Relaxed structures from a DFT study of an O vacancy near the interface of SiO2 on Si0.75Ge0.25(110) strained to Si

They can include metastable forms and reference structures, such as a clean host or a free molecule. Learned potentials proposed many of the starting structures, and made any amorphous part.

A periodic cell (Ge48H12O145Si256, charge -1, net moment 1 μB), relaxed in HSE06:
461
Lattice="10.8886 11.5491 0 -10.8886 11.5491 0 -0.1192 0.8476 31.2664" pbc="T T T"
Si 1.529 4.083 0.536
Si -2.921 6.084 0.64
Si 1.48 7.894 0.64
Si -9.361 11.881 0.633
Si 1.507 11.868 0.641
Si 1.514 15.634 0.555
Si 2.874 6.029 0.685
Si -8.149 9.884 0.735
Si 2.736 9.879 0.722
Si -2.937 13.717 0.663
Si 7.941 13.723 0.666
Si -2.927 17.634 0.694
Si 2.857 17.59 0.671
Si 1.466 19.463 0.667
Si 6.711 8.052 0.842
Si -2.816 9.941 0.801
Si 8.086 9.951 0.797
Si 2.911 13.748 0.8
Si -7.959 13.756 0.796
Si -4.177 8.039 0.85
Si -4.248 11.776 0.869
Si 6.641 11.775 0.88
Si -4.196 15.683 0.87
Si 6.686 15.692 0.854
Si 0.023 4.123 2.444
Si 0.007 0.307 2.502
Si -1.388 2.207 2.477
Si -1.393 6.024 2.469
Si 0.004 11.853 2.516
Si -1.386 13.754 2.483
Si 0.021 15.674 2.469
Si -1.391 17.577 2.505
Ge 0.019 7.951 2.559
Si -1.348 9.925 2.615
Ge 0.019 19.505 2.589
Si -1.347 21.478 2.621
Si 4.03 6.052 2.722
Si -6.895 9.909 2.72
Si 3.986 9.909 2.711
Si 4.015 17.599 2.715
Ge -5.498 7.994 2.802
Ge 5.397 8.004 2.799
Si -5.534 11.798 2.798
Si 5.348 11.798 2.803
Si -6.829 13.731 2.81
Si 4.052 13.73 2.812
Ge -5.483 15.677 2.834
Ge 5.399 15.681 2.826
Si 1.28 4.165 4.483
Si -2.69 6.045 4.497
Si -9.661 11.821 4.544
Si -2.73 13.746 4.48
Si 8.155 13.747 4.475
Si 1.279 15.713 4.504
Si -2.687 17.598 4.522
Si 2.663 6.051 4.605
Si 1.292 7.944 4.608
Ge -2.706 9.903 4.6
Ge 2.637 9.904 4.647
Ge 8.184 9.91 4.605
Si -4.103 11.84 4.629
Si 1.228 11.82 4.552
Si 6.781 11.842 4.635
Si 2.662 17.599 4.612
Si 1.296 19.496 4.629
Si -4.069 7.943 4.68
Si 6.823 7.95 4.678
Ge -8.248 9.907 4.655
Ge 2.604 13.75 4.661
Ge -8.285 13.75 4.651
Si -4.029 15.684 4.677
Si 6.852 15.684 4.673
Si -0.047 0.246 6.511
Ge -1.433 2.171 6.488
Ge -0.028 4.153 6.491
Si 4.072 6.047 6.505
Si -1.402 6.09 6.467
Si -0.038 7.981 6.545
Si -0.051 11.792 6.514
Ge -1.432 13.719 6.495
Ge -0.029 15.701 6.512
Si -1.398 17.642 6.489
Si 4.07 17.593 6.513
Si -5.465 7.971 6.577
Si 5.426 7.975 6.57
Si -6.812 9.901 6.577
Si -1.389 9.888 6.583
Si 4.075 9.901 6.568
Si -5.437 11.809 6.566
Si 5.45 11.809 6.575
Ge -6.821 13.759 6.597
Ge 4.065 13.758 6.609
Si -5.428 15.698 6.557
Si 5.459 15.696 6.565
Si -0.034 19.533 6.563
Si -1.385 21.442 6.587
Ge -2.781 6.063 8.422
Ge -2.777 17.616 8.441
Si 1.321 4.11 8.48
Ge 2.701 6.057 8.47
Si -4.159 8.006 8.532
Si 1.32 8.002 8.471
Si 6.734 8.012 8.522
Si -8.162 9.876 8.509
Si -2.762 9.897 8.496
Si 2.725 9.877 8.497
Si 8.131 9.903 8.499
Ge -9.555 11.82 8.474
Si -4.111 11.817 8.496
Ge 1.327 11.817 8.476
Si 6.775 11.819 8.508
Si -2.78 13.742 8.479
Si 8.11 13.74 8.474
Si -8.199 13.774 8.536
Si 2.685 13.77 8.55
Si -4.128 15.655 8.489
Si 1.318 15.656 8.505
Si 6.757 15.651 8.502
Ge 2.7 17.601 8.483
Si 1.324 19.551 8.488
Si -1.419 2.189 10.398
Si -0.03 4.085 10.407
Ge -1.364 6.062 10.398
Si 4.057 6.097 10.426
Si -0.004 8.024 10.422
Si -1.403 9.899 10.413
Ge -5.504 11.814 10.447
Si -0.062 11.82 10.436
Si 10.837 11.824 10.438
Si -1.423 13.738 10.407
Si -0.032 15.632 10.436
Ge -5.496 15.683 10.44
Ge -1.358 17.615 10.42
Si 4.053 17.631 10.444
Si 0 19.578 10.44
Si -1.396 21.458 10.414
Si -5.482 7.982 10.486
Si 5.414 7.995 10.47
Si -6.873 9.86 10.479
Si 4.014 9.867 10.463
Ge 5.387 11.82 10.468
Si -6.895 13.755 10.471
Si 3.984 13.751 10.489
Ge 5.394 15.67 10.467
Si 1.299 4.102 12.347
Ge 2.65 6.071 12.346
Si 8.117 13.746 12.329
Si -2.793 13.75 12.326
Ge -2.781 6.045 12.381
Si -4.181 7.98 12.447
Si 1.283 8.026 12.393
Si 6.733 8.004 12.417
Si -8.203 9.899 12.423
Ge -2.76 9.89 12.386
Si 2.678 9.91 12.398
Ge 8.145 9.918 12.39
Si -9.561 11.807 12.356
Si -4.138 11.834 12.404
Si 1.307 11.812 12.357
Si 6.747 11.851 12.438
Si -8.231 13.737 12.396
Si 2.647 13.737 12.42
Si 1.282 15.645 12.393
Si 6.753 15.637 12.424
Si -4.128 15.657 12.38
Ge -2.766 17.611 12.409
Ge 2.643 17.607 12.364
Si 1.285 19.571 12.415
Ge -1.378 2.22 14.259
Si 0.006 4.157 14.303
Si -1.381 6.056 14.298
Ge 4.082 6.077 14.315
Si -0.055 7.969 14.335
Si 4.011 9.928 14.35
Si -5.5 11.82 14.318
Ge -0.058 11.811 14.324
Si -6.847 13.725 14.298
Si 3.998 13.734 14.35
Ge -1.436 13.789 14.28
Si -5.492 15.629 14.273
Si 5.389 15.614 14.341
Si -1.38 17.622 14.348
Si -5.515 8.011 14.404
Si 5.409 8.044 14.355
Si -6.886 9.912 14.396
Si -1.431 9.857 14.368
Si 5.383 11.844 14.37
Si -0.027 15.701 14.352
Ge 4.037 17.589 14.362
Si -0.045 19.534 14.363
Si -1.41 21.426 14.371
Ge 0.021 23.342 14.358
Si 1.48 4.119 16.151
Ge -2.84 6.051 16.184
Si -2.86 9.89 16.236
Si 8.053 9.899 16.232
Si 2.6 9.966 16.249
Si -4.169 11.817 16.246
Si -4.179 15.66 16.185
Ge -2.846 17.618 16.228
Si 2.769 6.047 16.291
Ge 1.296 7.957 16.325
Si 6.729 11.813 16.308
Si -9.501 11.88 16.338
Si 1.296 11.877 16.278
Si 2.719 13.744 16.326
Ge 8.175 13.733 16.27
Si -8.066 13.752 16.291
Ge -2.758 13.754 16.324
Si 1.308 15.64 16.302
Si 6.715 15.631 16.267
Si 2.651 17.55 16.302
Si -4.245 8.002 16.39
Si 6.639 8.03 16.356
Si -8.203 9.918 16.386
Ge 1.267 19.513 16.387
Si 0.184 4.194 18.047
Si -1.379 5.931 18.022
Si -1.505 9.935 18.119
Si -1.473 21.512 18.115
Si -1.224 2.32 18.159
Si 4.104 6.021 18.242
Si -0.231 7.963 18.207
Si 3.82 10.025 18.221
Si -5.448 11.796 18.216
Si -0.076 11.779 18.189
Si -6.689 13.793 18.245
Si -1.304 13.76 18.228
Si 5.427 15.645 18.242
Si -5.329 15.724 18.202
Si -0.04 15.732 18.246
Si -1.574 17.509 18.226
Si 3.991 17.51 18.218
Si -0.029 23.358 18.227
Si 5.15 8.115 18.274
Si 5.412 11.718 18.277
Si 4.121 13.701 18.254
Si -0.283 19.483 18.259
Si -5.648 7.929 18.379
Si -6.911 9.98 18.389
O -2.292 5.499 19.328
O -4.128 15.789 19.341
H 3.202 13.729 19.431
H -7.624 13.789 19.408
O 8.629 14.299 19.367
O 1.029 4.36 19.465
O -2.369 10.055 19.521
O 8.567 10.183 19.486
O -4.436 11.71 19.511
O 3.147 5.924 19.571
O 2.97 10.258 19.627
O 6.275 11.457 19.646
O -10.053 11.59 19.609
O 0.746 11.6 19.599
O 6.391 15.655 19.587
O 0.932 15.876 19.577
O 3.046 17.461 19.559
O 5.763 8.542 19.691
O -4.824 7.661 19.801
O -7.79 10.281 19.761
Si -2.918 4.125 19.917
Si -3.106 16.931 19.939
Si 1.914 5.337 20.413
Si -3.447 10.83 20.429
O -3.978 18.179 20.384
Si 0.258 7.923 20.49
Si 1.686 10.661 20.525
Si 7.429 10.69 20.507
Si 1.854 16.872 20.464
Si 0.247 19.477 20.53
Si -9.15 10.655 20.574
O 1.041 6.578 20.962
O 0.975 9.286 21.001
O 1.003 18.12 21.027
O 1.044 20.811 20.983
H -1.072 7.894 21.125
O -2.251 16.217 21.137
Si 6.302 7.971 21.224
H -1.075 19.5 21.182
Si -4.788 8.186 21.324
O -4.236 9.704 21.281
O -2.583 4.137 21.47
O 7.09 9.436 21.454
O -2.757 11.855 21.468
O 8.026 11.87 21.459
O 2.438 4.495 21.674
O 2.468 16.064 21.708
O 4.797 8.133 21.948
O 1.918 11.486 21.884
O -6.266 8.23 21.998
O -8.97 11.461 21.95
O -3.916 7.222 22.308
O -5.956 15.498 22.426
O -7.805 13.634 22.552
O 3.089 13.646 22.58
O 4.938 15.527 22.564
Si -7.537 15.22 22.688
Si 3.348 15.23 22.743
Si -2.054 16.307 22.74
O -3.973 18.766 22.669
Si -2.156 4.617 22.928
Si -3.175 12.388 22.937
Si 7.704 12.382 22.947
O -4.272 13.556 22.858
O -1.708 6.18 22.998
O 6.62 13.577 22.965
Si 2.068 12.517 23.118
Si -8.816 12.528 23.15
O -0.922 15.268 23.243
O -1.605 17.809 23.172
Si -4.766 14.988 23.41
O -0.914 3.751 23.459
Si -2.789 7.285 23.491
Si 4.597 8.311 23.531
O -3.472 15.941 23.455
O 0.72 1.714 23.646
Si -6.445 8.353 23.602
O -2.48 8.882 23.642
O 0.699 13.242 23.602
Si 6.091 14.965 23.569
O -3.861 11.188 23.742
O -1.864 12.858 23.722
O 9.054 12.852 23.676
Si -2.761 18.852 23.676
O -3.526 4.397 23.782
O 3.313 9.264 23.835
O 7.054 11.196 23.785
O -2.387 20.431 23.878
O -7.695 9.283 23.968
H 0.524 9.433 24.091
Si -0.69 13.897 24.077
Si -0.683 2.305 24.152
O 3.009 4.038 24.234
O 4.204 6.876 24.211
O -5.075 8.958 24.232
O 4.128 18.432 24.221
O 5.831 9.012 24.337
O 2.951 15.592 24.28
Si -3.663 9.741 24.383
O 2.659 11.718 24.394
Si 7.255 9.763 24.46
O -8.201 11.777 24.451
H 0.348 20.791 24.817
O 0.919 9.766 24.896
Si 2.49 10.173 24.879
O -5.429 14.887 24.9
O 0.795 21.635 24.871
Si -8.496 10.27 24.97
O 5.368 14.816 25.021
O -3.034 6.865 25.055
O -3.053 18.375 25.211
Si -6.874 15.352 25.489
Si 3.932 15.347 25.552
Si 3.692 6.692 25.729
O -0.781 14.169 25.685
O -0.801 2.522 25.763
Si 3.651 18.252 25.76
O 2.085 6.925 25.857
O -3.296 9.965 25.938
O 2.054 18.509 25.908
O 7.595 10.061 26.018
O -0.561 7.111 26.116
O -0.545 18.708 26.181
O -1.838 4.873 26.333
O 4.099 5.218 26.267
Si -2.047 6.474 26.285
O 4.055 16.783 26.298
O 2.998 9.995 26.416
O -1.781 16.453 26.419
Si -2.021 18.043 26.389
O -7.979 10.019 26.491
H -4.222 12.287 26.486
H 6.502 12.322 26.545
O -7.465 14.218 26.472
O 3.31 14.237 26.528
O -6.464 7.849 26.583
O 4.449 7.803 26.61
Si -1.407 3.442 26.946
Si 0.858 7.062 26.893
Si -1.38 14.991 26.944
Si -4.1 10.918 26.984
Si 0.853 18.597 26.981
Si 6.748 10.971 27.051
O -5.549 10.284 27.214
Si 4.129 9.232 27.286
Si -6.779 9.275 27.279
O 5.367 10.229 27.359
O -2.721 7.038 27.642
O -2.694 14.349 27.658
O 8.173 14.355 27.671
O 1.037 8.351 27.84
O -9.418 12.881 27.77
O 1.429 12.861 27.814
O -2.639 18.62 27.76
O 0.917 5.827 27.918
Si -8.14 13.861 27.886
O 1.038 19.877 27.933
Si 2.703 13.837 27.954
O 0.923 17.331 27.955
O -0.34 3.611 28.153
O -0.32 15.101 28.166
O -3.357 10.906 28.416
O 7.539 11.05 28.461
O 2.253 3.677 28.607
O -0.973 12.039 28.568
O 9.954 12.103 28.575
O -1.167 9.444 28.728
O 2.236 15.189 28.72
O -1.171 21.067 28.72
Si 0.862 4.485 28.775
O 3.842 8.819 28.84
O -7.007 8.877 28.837
O -7.078 13.078 28.826
Si 0.841 15.997 28.829
O 3.795 13.053 28.854
O -3.475 4.964 28.953
Si -3.435 6.561 29.001
Si 0.402 9.192 29.038
Si 0.588 12.129 28.976
Si -10.254 12.167 28.951
Si -3.37 14.914 29.02
Si 7.494 14.918 29.026
O -3.446 16.509 28.966
O -4.946 7.144 29.094
O 1.155 10.623 29.14
Si -1.919 10.828 29.093
Si 8.985 10.912 29.102
O -4.893 14.409 29.119
O 5.972 14.41 29.129
Si -3.412 18.105 29.065
O -4.924 18.683 29.131
Si 0.382 20.786 29.073
O 1.174 22.198 29.128
Si -6.107 7.987 29.85
Si 4.779 7.971 29.856
Si -6.049 13.644 29.929
Si 4.83 13.63 29.946
O 0.627 4.819 30.344
O -2.561 6.996 30.308
O -2.53 14.476 30.349
O -10.117 12.917 30.382
O 0.701 12.879 30.408
O 8.342 14.488 30.35
O 0.57 16.36 30.384
O -2.541 18.523 30.376
O 0.534 8.507 30.496
O 0.476 20.128 30.544
O 3.815 6.963 30.683
O -2.038 10.917 30.696
O 8.888 10.971 30.712
O 3.789 18.539 30.658
O -5.36 12.477 30.808
O 5.529 12.469 30.82
O -5.368 8.997 30.868
O 5.512 9.001 30.865
H -7.311 10.744 30.872
H 3.572 10.758 30.859
O -6.878 14.616 30.92
O 4.007 14.602 30.942
H -5.279 16.579 31.013
H 5.592 16.575 31.005

A periodic cell (Ge48H12O145Si256, charge -2), relaxed in HSE06:
461
Lattice="10.8886 11.5491 0 -10.8886 11.5491 0 -0.1192 0.8476 31.2664" pbc="T T T"
Si 1.528 4.084 0.535
Si -2.92 6.085 0.639
Si 1.48 7.894 0.641
Si -9.361 11.881 0.633
Si 1.507 11.868 0.641
Si 1.514 15.635 0.554
Si 2.874 6.03 0.685
Si -8.149 9.884 0.735
Si 2.737 9.879 0.723
Si -2.936 13.717 0.663
Si 7.942 13.723 0.666
Si -2.927 17.635 0.696
Si 2.857 17.591 0.671
Si 1.465 19.462 0.667
Si -4.177 8.039 0.849
Si 6.71 8.052 0.842
Si -2.815 9.941 0.801
Si 8.085 9.952 0.797
Si 2.912 13.749 0.799
Si -7.958 13.757 0.796
Si -4.248 11.776 0.87
Si 6.64 11.776 0.878
Si -4.196 15.683 0.871
Si 6.686 15.692 0.854
Si 0.023 4.123 2.445
Si 0.008 0.307 2.503
Si -1.388 2.207 2.477
Si -1.393 6.024 2.468
Si 0.005 11.853 2.516
Si -1.386 13.755 2.483
Si 0.022 15.674 2.469
Si -1.391 17.578 2.506
Ge 0.02 7.952 2.559
Si -1.348 9.925 2.616
Ge 0.019 19.505 2.589
Si -1.347 21.479 2.62
Si 4.03 6.051 2.723
Si -6.895 9.91 2.72
Si 3.987 9.909 2.712
Si 4.015 17.6 2.714
Ge -5.497 7.995 2.802
Ge 5.397 8.004 2.8
Si -5.533 11.798 2.799
Si 5.349 11.798 2.803
Si -6.829 13.731 2.811
Si 4.052 13.731 2.81
Ge -5.482 15.677 2.837
Ge 5.4 15.681 2.825
Si 1.281 4.166 4.484
Si -2.688 6.046 4.498
Si -9.659 11.821 4.545
Si -2.728 13.746 4.482
Si 8.156 13.747 4.476
Si 1.28 15.713 4.505
Si -2.686 17.598 4.524
Si 2.665 6.052 4.607
Si 1.293 7.945 4.609
Ge -2.705 9.904 4.601
Ge 2.638 9.905 4.648
Ge 8.186 9.91 4.606
Si -4.102 11.841 4.631
Si 1.229 11.82 4.552
Si 6.782 11.842 4.634
Si 2.664 17.599 4.612
Si 1.297 19.497 4.629
Si -4.068 7.944 4.68
Si 6.824 7.95 4.679
Ge -8.246 9.907 4.656
Ge -8.283 13.751 4.653
Ge 2.606 13.75 4.661
Si -4.028 15.684 4.679
Si 6.854 15.684 4.673
Si -0.045 0.246 6.513
Ge -1.431 2.171 6.489
Ge -0.026 4.154 6.492
Si 4.073 6.047 6.507
Si -1.401 6.091 6.468
Si -0.036 7.982 6.547
Si -0.048 11.793 6.516
Ge -1.432 13.719 6.498
Ge -0.027 15.701 6.514
Si -1.397 17.642 6.491
Si 4.071 17.593 6.514
Si -5.463 7.971 6.578
Si 5.428 7.975 6.572
Si -6.809 9.902 6.579
Si -1.387 9.889 6.584
Si 4.077 9.901 6.57
Si -5.434 11.809 6.57
Si 5.452 11.809 6.575
Ge -6.819 13.76 6.6
Ge 4.066 13.758 6.609
Si -5.425 15.698 6.561
Si 5.462 15.696 6.566
Si -0.032 19.533 6.564
Si -1.383 21.441 6.588
Ge -2.779 6.064 8.425
Ge -2.773 17.615 8.446
Si 1.324 4.111 8.482
Ge 2.704 6.058 8.473
Si -4.157 8.008 8.534
Si 1.322 8.003 8.472
Si 6.736 8.011 8.525
Si -8.159 9.875 8.512
Si -2.759 9.899 8.498
Si 2.727 9.878 8.498
Si 8.134 9.903 8.5
Ge -9.553 11.82 8.476
Si -4.11 11.818 8.501
Ge 1.328 11.817 8.478
Si 6.778 11.819 8.508
Si -2.776 13.742 8.484
Si 8.112 13.741 8.476
Si -8.197 13.774 8.54
Si 2.687 13.77 8.55
Si -4.126 15.655 8.495
Si 1.319 15.656 8.507
Si 6.76 15.652 8.503
Ge 2.703 17.6 8.485
Si 1.326 19.551 8.49
Si -1.416 2.19 10.399
Si -0.027 4.086 10.409
Ge -1.361 6.064 10.4
Si 4.06 6.096 10.429
Si 0 8.026 10.425
Si -1.401 9.901 10.416
Si -0.059 11.822 10.44
Si 10.839 11.823 10.441
Si -1.424 13.738 10.415
Si -0.028 15.631 10.44
Ge -5.492 15.683 10.449
Ge -1.355 17.614 10.426
Si 4.055 17.633 10.446
Si 0.004 19.576 10.443
Si -1.392 21.457 10.416
Si -5.479 7.982 10.488
Si 5.417 7.994 10.473
Si -6.87 9.861 10.481
Si 4.016 9.866 10.465
Ge -5.5 11.815 10.455
Ge 5.389 11.82 10.467
Si -6.892 13.755 10.474
Si 3.986 13.751 10.489
Ge 5.396 15.671 10.467
Si 1.303 4.103 12.349
Si 8.119 13.746 12.328
Si -2.781 13.75 12.344
Ge -2.779 6.048 12.383
Ge 2.657 6.072 12.352
Si -4.177 7.984 12.449
Si 1.287 8.027 12.396
Si 6.737 7.999 12.421
Si -8.197 9.899 12.428
Ge -2.757 9.895 12.39
Si 2.68 9.913 12.399
Ge 8.148 9.915 12.391
Si -9.556 11.807 12.359
Si -4.134 11.84 12.414
Si 1.306 11.812 12.363
Si 6.751 11.849 12.437
Si -8.227 13.738 12.401
Si 2.649 13.737 12.418
Si 1.282 15.644 12.398
Si 6.757 15.639 12.423
Si -4.123 15.651 12.39
Ge -2.762 17.607 12.416
Ge 2.645 17.605 12.367
Si 1.29 19.571 12.419
Ge -1.374 2.22 14.257
Si 0.007 4.159 14.302
Si -1.377 6.061 14.298
Ge 4.095 6.07 14.319
Si -0.058 7.979 14.334
Si -5.484 11.826 14.339
Ge -0.056 11.828 14.331
Si -6.839 13.725 14.3
Si 4.002 13.732 14.346
Ge -1.459 13.791 14.321
Si -5.474 15.621 14.295
Si 5.39 15.615 14.336
Si -5.512 8.011 14.405
Si 5.412 8.044 14.358
Si -6.875 9.919 14.4
Si -1.43 9.871 14.372
Si 4.012 9.926 14.352
Si 5.384 11.842 14.364
Si -0.024 15.687 14.358
Si -1.376 17.61 14.355
Ge 4.038 17.59 14.366
Si -0.045 19.526 14.364
Si -1.405 21.421 14.373
Ge 0.023 23.34 14.36
Si 1.483 4.119 16.148
Ge -2.841 6.056 16.181
Si -2.859 9.904 16.241
Si 8.052 9.894 16.23
Si 2.59 9.985 16.242
Si -4.145 15.619 16.2
Ge -2.847 17.603 16.235
Si 2.758 6.056 16.28
Ge 1.295 7.97 16.321
Si 6.732 11.811 16.301
Si -9.495 11.878 16.337
Si -4.136 11.854 16.261
Si 1.278 11.883 16.299
Si 2.715 13.741 16.309
Ge 8.175 13.733 16.267
Si -8.06 13.753 16.294
Si 1.293 15.628 16.323
Si 6.719 15.633 16.259
Si 2.641 17.532 16.298
Si -4.239 8.011 16.389
Si 6.644 8.02 16.358
Si -8.204 9.911 16.382
Ge -2.664 13.754 16.443
Ge 1.27 19.504 16.386
Si 0.183 4.201 18.041
Si -1.375 5.945 18.017
Si -1.483 9.992 18.107
Si -1.47 21.497 18.112
Si -1.219 2.32 18.153
Si 4.093 6.023 18.223
Si -0.243 7.989 18.194
Si 3.814 10.03 18.211
Si -5.441 11.799 18.216
Si -0.12 11.899 18.194
Si 4.122 13.702 18.236
Si -6.683 13.798 18.248
Si 5.428 15.645 18.232
Si -5.33 15.738 18.198
Si -1.541 17.45 18.205
Si 3.986 17.506 18.209
Si -0.294 19.456 18.246
Si -0.031 23.35 18.222
Si 5.139 8.118 18.267
Si 5.41 11.72 18.266
Si -0.079 15.595 18.252
Si -5.652 7.927 18.373
Si -6.908 9.984 18.379
Si -1.514 13.747 18.582
O -2.286 5.503 19.324
H 3.209 13.731 19.417
H -7.629 13.791 19.403
O 8.636 14.301 19.363
O -4.185 15.857 19.38
O 1.022 4.366 19.464
O -2.373 10.067 19.504
O 8.57 10.179 19.484
O -4.481 11.684 19.547
O 3.146 5.923 19.563
O 2.971 10.264 19.621
O 6.28 11.461 19.634
O -10.059 11.58 19.609
O 0.754 11.625 19.578
O 6.396 15.656 19.577
O 0.93 15.84 19.563
O 3.044 17.441 19.55
O 5.729 8.537 19.696
O -4.828 7.655 19.798
O -7.788 10.282 19.753
Si -2.914 4.129 19.907
Si -3.086 16.95 19.926
Si 1.91 5.348 20.405
Si -3.443 10.827 20.428
Si 1.839 16.843 20.438
O -3.883 18.249 20.377
Si 0.255 7.937 20.472
Si 1.674 10.68 20.498
Si 7.43 10.695 20.497
Si 0.248 19.46 20.513
Si -9.151 10.642 20.565
O 1.043 6.594 20.951
O 0.965 9.304 20.982
O 0.996 18.099 21.006
O 1.052 20.793 20.972
H -1.072 7.898 21.115
O -2.259 16.233 21.144
Si 6.304 7.982 21.218
H -1.068 19.494 21.178
Si -4.781 8.18 21.319
O -4.206 9.686 21.291
O -2.584 4.138 21.463
O 7.08 9.448 21.452
O -2.759 11.837 21.486
O 8.027 11.873 21.454
O 2.43 4.507 21.673
O 2.459 16.055 21.698
O 4.795 8.137 21.947
O -8.976 11.448 21.947
O 1.913 11.489 21.874
O -6.26 8.233 21.995
O -3.922 7.208 22.311
O -5.965 15.495 22.427
O -7.824 13.637 22.54
O 3.09 13.642 22.59
O 4.931 15.529 22.559
Si -7.548 15.222 22.68
Si 3.339 15.23 22.734
Si -2.063 16.31 22.739
O -3.996 18.769 22.682
Si -2.159 4.615 22.921
Si -3.181 12.384 22.94
Si 7.696 12.383 22.939
O -4.284 13.549 22.863
O -1.707 6.176 23
O 6.612 13.578 22.957
Si -8.824 12.522 23.139
Si 2.058 12.513 23.108
O -1.618 17.811 23.185
O -0.928 15.275 23.25
Si -4.772 14.984 23.406
O -0.918 3.747 23.456
Si -2.791 7.28 23.487
Si 4.596 8.309 23.527
O -3.479 15.937 23.459
O 0.709 1.702 23.642
Si -6.443 8.353 23.596
O -2.482 8.875 23.644
O 0.691 13.241 23.599
Si 6.085 14.966 23.56
O -1.875 12.864 23.732
O 9.041 12.852 23.68
Si -2.777 18.852 23.678
O -3.529 4.394 23.776
O 3.307 9.255 23.836
O -3.865 11.19 23.761
O 7.043 11.198 23.779
O -2.398 20.432 23.876
O -7.695 9.282 23.964
Si -0.689 2.3 24.148
H 0.506 9.451 24.091
Si -0.696 13.9 24.073
O 3 4.032 24.23
O 4.206 6.873 24.211
O -5.076 8.955 24.238
O 4.127 18.433 24.217
O 5.819 9.02 24.345
O 2.946 15.598 24.274
Si -3.664 9.737 24.384
O 2.64 11.71 24.389
O -8.203 11.779 24.444
Si 7.247 9.767 24.456
H 0.36 20.787 24.748
O 0.914 9.745 24.905
Si 2.482 10.165 24.876
O -5.437 14.885 24.898
O 0.797 21.628 24.877
Si -8.494 10.271 24.963
O 5.364 14.819 25.015
O -3.037 6.86 25.053
O -3.065 18.383 25.219
Si -6.881 15.349 25.482
Si 3.927 15.349 25.542
Si 3.691 6.689 25.726
O -0.778 14.171 25.685
O -0.802 2.52 25.76
Si 3.647 18.253 25.755
O 2.083 6.923 25.855
O -3.294 9.951 25.942
O 2.05 18.512 25.903
O 7.593 10.07 26.013
O -0.564 7.109 26.116
O -0.55 18.707 26.18
O -1.838 4.871 26.334
O 4.091 5.213 26.264
Si -2.049 6.472 26.282
O 4.05 16.784 26.294
O 2.996 9.992 26.413
O -1.788 16.454 26.42
Si -2.027 18.045 26.388
O -7.975 10.026 26.486
H -4.215 12.279 26.482
H 6.491 12.325 26.549
O -7.47 14.216 26.47
O 3.307 14.239 26.522
O -6.469 7.848 26.583
O 4.445 7.797 26.614
Si -1.407 3.44 26.943
Si 0.857 7.061 26.89
Si -1.381 14.993 26.94
Si -4.096 10.911 26.982
Si 6.743 10.973 27.049
Si 0.85 18.6 26.976
O -5.547 10.281 27.217
Si 4.127 9.23 27.282
Si -6.78 9.276 27.276
O 5.366 10.225 27.358
O -2.722 7.037 27.641
O -2.693 14.349 27.659
O 8.174 14.354 27.671
O 1.037 8.349 27.838
O -9.419 12.88 27.771
O 1.429 12.863 27.813
O -2.638 18.621 27.764
O 0.915 5.826 27.917
Si 2.702 13.84 27.948
Si -8.141 13.861 27.884
O 1.037 19.879 27.93
O 0.925 17.335 27.952
O -0.34 3.609 28.151
O -0.321 15.107 28.164
O -3.355 10.904 28.416
O 7.537 11.051 28.458
O 2.252 3.676 28.608
O -0.972 12.038 28.568
O 9.953 12.103 28.575
O -1.165 9.444 28.728
O 2.235 15.191 28.715
O -1.173 21.067 28.718
Si 0.861 4.484 28.774
O 3.841 8.82 28.839
O -7.009 8.879 28.835
O -7.078 13.079 28.825
O 3.795 13.056 28.849
Si 0.842 16.001 28.825
O -3.475 4.964 28.953
Si -3.436 6.561 28.999
Si 0.404 9.191 29.036
Si 0.589 12.129 28.975
Si -10.256 12.167 28.952
Si -3.369 14.914 29.02
Si 7.495 14.918 29.025
O -3.448 16.509 28.968
O -4.947 7.145 29.093
O 1.157 10.623 29.136
Si -1.918 10.827 29.093
Si 8.983 10.912 29.099
O -4.893 14.409 29.119
O 5.972 14.411 29.129
Si -3.412 18.105 29.066
O -4.924 18.683 29.132
Si 0.381 20.786 29.07
O 1.172 22.198 29.128
Si -6.108 7.988 29.847
Si 4.778 7.973 29.855
Si -6.049 13.644 29.928
Si 4.83 13.632 29.943
O 0.627 4.818 30.343
O -2.561 6.997 30.306
O -2.53 14.476 30.349
O 8.343 14.488 30.35
O -10.119 12.917 30.382
O 0.703 12.878 30.407
O 0.572 16.363 30.38
O -2.541 18.523 30.377
O 0.537 8.508 30.495
O 0.476 20.128 30.542
O 3.814 6.964 30.682
O -2.037 10.916 30.696
O 8.884 10.97 30.71
O 3.789 18.541 30.657
O -5.361 12.478 30.808
O 5.528 12.47 30.818
O -5.367 8.998 30.865
O 5.511 9.002 30.865
H -7.313 10.743 30.871
H 3.571 10.757 30.858
O -6.878 14.617 30.919
O 4.006 14.604 30.938
H -5.279 16.58 31.014
H 5.593 16.575 31.004
